{"formula": "m-ZrO2", "case": "Se dopant on an O site, charge +1, spin 1/2, on the O site with 3 Zr at a mean 2.09 Å, about C1 symmetry, nucleus: Zr with 6 O at 2.05 to 2.28 Å and 1 Se at 2.54 Å, 2.54 Å from the atom with the most spin", "xc": "DD-PBE0 on HSE06 geometries", "remark": "this charge is never the stable one", "quadrupolar coupling constant of ⁹¹Zr [MHz]": 32.2, "site spin magnetisation (Voronoi-cell integration) [electrons]": 0.029}
{"formula": "wurtzite AlN", "sg": "No. 186", "case": "complex formed by interstitial H and a Zn dopant on an Al site, total magnetic moment 1 μB for q = +1 and 0 μB for q = 0", "xc": "DD-r2SCAN", "remark": "such values missed their lab check", "energy released on relaxing charge state +1 from the equilibrium geometry of charge state 0 to its own [eV]": 0.56, "S (q = +1, from the q = 0 geometry)": 11, "effective phonon energy ħΩ in charge state +1, along the +1/0 configuration coordinate [meV]": 39, "energy released on relaxing charge state 0 from the equilibrium geometry of charge state +1 to its own [eV]": 0.76, "S (q = 0, from the q = +1 geometry)": 13, "effective phonon energy ħΩ in charge state 0, along the +1/0 configuration coordinate [meV]": 48}
{"formula": "ordered AlSb0.5As0.5", "sg": "No. 115", "case": "Te dopant on a Sb site, chemically ordered alloy, elemental reservoirs (Δμi = 0 for all species)", "xc": "HSE06 hybrid DFT", "remark": "not checked against measurements", "formation energy (EF = Eg/2) [eV]": -0.39, "stable charge state q at midgap EF [e]": 1, "E_f(q = +1, EF = E_VBM) [eV]": -1.06}
{"formula": "α-cristobalite SiO2(101) slab with 4.9 single Si–OH groups per square nanometer of surface", "case": "reaction O-WF5* + MeOH → O-WF4(OMe)* + HF (co-reactant's ligand exchange; following O-H* + WF6 → O-WF5* + HF; the grafted W is bonded to one O of the surface), lateral cell size 1.63 nm²", "xc": "r2SCAN+rVV10", "remark": "charges from the smooth valence density", "Bader charge on the reacting W atom in the transition state [e]": 3.33, "Bader charge on the reacting F atom in the transition state [e]": -0.72}
{"formula": "Ti_Ni substitutional defect at the Σ11 (113) symmetric [1-10]-tilt grain boundary in fluorite NiSi2", "case": "solute concentration at the boundary of 1 atom/0.72 nm²", "xc": "RPBE", "remark": "not checked against measurements; the cut leaves faces that lie above the crystal's plain ones", "ΔW_sep per solute atom (Rice-Wang), as-cleaved solute site, negative for embrittlement [eV]": 0.16}
{"formula": "ScAl7N8", "sg": "Cm", "case": "Sr on Al's site, an ordered alloy, on the 2a site with 4 N neighbours at a mean 1.91 Å", "xc": "r2SCAN with HSE06 band edges + a polaron self-interaction correction", "remark": "the host's gap may be too narrow; this method missed its lab check", "ε(0/-) − Ev [eV]": 1.60, "Ec − ε(0/-) [eV]": 3.75}
{"formula": "β-Si3N4", "case": "complex formed by a N vacancy defect and a C dopant on a Si site, 3-fold Si-coordinated N site, mean distance 1.74 Å, total magnetic moment 1 μB for q = -2 and 0 μB for q = -3, metastable configuration for q = -2", "xc": "r2SCAN + one-dimensional multiphonon theory with HSE06 coupling", "remark": "it has rearranged away from the named sites; the same atoms are lower as another defect; from an extrapolated curve; other routes probably dominate; such values missed their lab check badly, and real capture can be far faster", "σp(T = 300 K) for direct multiphonon capture of a hole at a defect of charge -3 [cm²]": 5.3e-19}
{"formula": "non-crystalline Al2SiO5", "case": "reaction Al-O + NH3 → Al-NH2 + H-O of one molecule with one Al-O bond, single site chosen for a low-energy TS and product: bond length 1.72 Å, Al under attack bound to 4 O, departing O bound to 2 Al with a bond angle of 169°", "xc": "r2SCAN+rVV10", "remark": "barely checked against measurements; a learned potential made the glass; other bonds change too; probably about 0.2 eV too low, to judge by coupled cluster on molecules; the search is unsure in glasses with a metal; includes the molecule's move from another atom, where it may react more easily; the attacked bond doesn't fully break", "barrier height from the molecule's lowest-energy configuration adjacent to the bond [eV]": 1.41}
{"formula": "a-Si2N2O whose surface holds 1.7 NH2, 3.4 OH and 3.4 NH per nm²", "case": "surface N atom (bonded to 3 H and Si; donating an H bond to Cl, donating an H bond to N; 0.5 Å below the adsorbate-free surface's top heavy atom) beside intact adsorbed BCl3, adsorbed at an areal density of 0.85/nm²", "xc": "HSE06 ΔSCF on r2SCAN+rVV10 geometries", "remark": "its lab check passed, but had no case like this; one small patch, and a learned potential made the glass; the surface is metastable, as it has a lower form; a bond of the surface opens", "N 1s core ionization energy (relative to the vacuum level of the surface with no adsorbate, calibrated using one experimental peak) [eV]": 406.36, "N 1s CLS relative to the substrate component [eV]": 4.10}
{"formula": "diamond-cubic Ge", "case": "complex formed by Si at a substitutional site and Bi at a substitutional site, at the measured lattice, charge +1, C3v symmetry, local vibrational mode: the highest of 2, 2-fold degenerate", "xc": "r2SCAN meta-GGA", "²⁸Si→³⁰Si isotope shift of the harmonic frequency for the defect's Si atom [cm-1]": -10.5}
{"formula": "W on Mo(110)-supported pseudomorphic bilayer Ag (one adatom)", "xc": "DFT (PBEsol)", "remark": "not checked against measurements; the adatom is metastable, as it's lower once it enters or rearranges the surface; it may sink or react before it hops; probably depends on the cell's size; the added element's arrangement is assumed", "adatom migration barrier for hopping in the most favorable direction [eV]": 0.408, "Ea for hopping along the second-fastest diffusion direction [eV]": 0.428}
{"formula": "unsupported 5-cation-layer (111) slab cleaved from ferroelectric o-HfO2 (Pca21)", "case": "bulk polarization along c, N in place of O on the positive termination and H⁺ bound to the negative one, 1 of each per 45 Å² cell", "xc": "PBEsol on r2SCAN+rVV10 geometries", "remark": "not checked against measurements; sensitive to the arrangement of H", "vacuum-level shift on going from the negatively to the positively polarised face [eV]": 0.46}